First-principles data

triclinic Au5Ag4Zn4 (space group P-1) / AM05 (remark: doubtful) / N(E) within ~0.4 eV of E_F: 0.310 states/eV per atom
Ba4CuAu2Zn (space group Cm) / AM05 / N(E) within ~0.4 eV of E_F: 0.680 states/eV per atom
monoclinic Zr2AuC (space group P21/m) / DFT (r2SCAN) / N(E) within ~0.4 eV of E_F: 0.557 states/eV per atom
Hf2Ta2C3N (space group Pmmm), neutral C interstitial, 32-atom cell / HSEsol / N(E) within ~0.4 eV of E_F: 0.175 states/eV per atom
tetragonal SrAgCuGe2 (space group I-4m2), aluminum at the germanium position (Al_Ge), 25% Al doping / r2SCAN+SOC / N(E) within ~0.4 eV of E_F: 0.326 states/eV per atom
trigonal Pb2Bi2S3Po2 (space group P-3m1), neutral lead-on-sulfur antisite defect (Pb_S) (next to 3 Bi and 3 Pb), 36-site supercell / r2SCAN+rVV10 / total magnetization of the cell: 2 μ_B / maximum atom-resolved spin moment: 0.423 μ_B
arsenopyrite-type FeAsTe / hybrid DFT (HSE06) / volume per atom: 17.6 Å³ per atom
hexagonal VWPt6 (space group P-6m2) / DFT (r2SCAN) / unit-cell parameter a: 5.492 Å / cell length c: 4.587 Å
tetragonal RuNi4Al5 (space group P4/mmm) / hybrid DFT (HSE06) (remark: doubtful: it includes the strain energy of another functional's geometry) / enthalpy of formation: -0.76 eV per atom
tetragonal RuPtAl2 (space group P4/mmm) / optB86b-vdW / N(E) within ~0.4 eV of E_F: 0.197 states/eV per atom
monoclinic Cr9LiSi17 (space group C2) / PBEsol+DMFT / maximum long-time d-shell magnetic moment in the paramagnetic phase: 0.335 μ_B / max. d-shell μ_inst: 1.879 μ_B
tetragonal Ti2TaNi2Al5(101) (space group P4/mbm), d_slab = 3.6 Å / DFT (PBEsol) / surface energy γ: 1.99 J m-2
trigonal SrMn2F6(10-11) (space group P-31m), d_slab = 7.0 Å / PBEsol+DMFT / maximum long-time d-shell magnetic moment in the paramagnetic phase: 4.919 μ_B / max. d-shell μ_inst: 4.927 μ_B
6H-Ba3CaRu2O9 / DFT (PBEsol) (remark: not the ground state) / enthalpy of formation: -2.19 eV per atom
PtPdTe3S, gold at the platinum position (Au_Pt) in a sheet, 1 out of 4 / r2SCAN+rVV10 / N(E) within ~0.4 eV of E_F: 0.433 states/eV per atom
tetragonal Ti2TaMn(110) (space group P4/mmm), d_slab = 16.8 Å / DFT (r2SCAN) / N(E) within ~0.2 eV of E_F: 0.897 states/eV per atom
HgSnBi2 (space group Fm-3m), Ga substituting for Sn, 1 in 8 / DFT-LDA / N(E) within ~0.4 eV of E_F: 0.592 states/eV per atom
monoclinic Co2Ni2Ge3Si5 (space group Cm), iron at the cobalt position (Fe_Co) (next to 4 Ge and 4 Si), 25% Fe doping / hybrid DFT (HSE06) / N(E) within ~0.4 eV of E_F: 0.209 states/eV per atom
monoclinic La3AgO6 (space group P2/m) / DFT (PBEsol) / compression modulus: 121 GPa
Ti5Zn2Al (space group I4/mmm) / DFT (r2SCAN) / enthalpy of formation: -0.26 eV per atom
triclinic Hf8C3N3 (space group P-1) / DFT (r2SCAN) / unit-cell parameter a: 4.563 Å / b-axis length: 5.626 Å / cell length c: 8.566 Å
orthorhombic In4GaP4Sb(100) (space group Imm2), d_slab = 4.2 Å / HSE12s+SOC / electron affinity: 3.82 eV
cubic PtGaGe(110) (space group F-43m), d_slab = 10.5 Å / hybrid DFT (HSE06) / computed bandgap energy: 0.00 eV
monoclinic Ga4B3P7 (space group Cm), neutral missing phosphorus atom (v_P) (site 5 of 7), 42-site supercell / DFT-LDA (remark: doubtful: the moment doesn't fit the electron count, so bands are partly filled on this k-mesh) / total magnetization of the cell: 0.762 μ_B / maximum atom-resolved spin moment: 0.095 μ_B